Calculated properties

| Crystal | Space group | Case | Theory | Remark | DOS near E_F (about ±0.4 eV) [states/eV per atom] |
|---|---|---|---|---|---|
| niobium nickel silicide (NbNiSi) | F-43m | - | PW91 | doubtful | 0.868 |
| SnSi2Ge3 | P3m1 | - | PW91 | - | 0.081 |
| In2PSb | R3m | C substituting for P, 14.3% C | PBE+D3(BJ) | - | 0.139 |
| C40 NbSi2 | P6222 | V substituting for Nb, 16.7% V | GGA-PBEsol | - | 0.344 |
| W3Mo5 | Pmmm | Nb substituting for W (next to 6 Mo and 2 W), 16.7% Nb | r2SCAN meta-GGA | - | 0.482 |
| lautite (CuAsS) | - | aluminum at the arsenic position, substitution level 1/8 | GGA-PBE | - | 0.165 |
| AlB2-type MgB2 | - | - | r²SCAN+rVV10 | - | 0.211 |
| LaPdCu4 intermetallic | R3m | - | GGA-PBE | doubtful | 0.433 |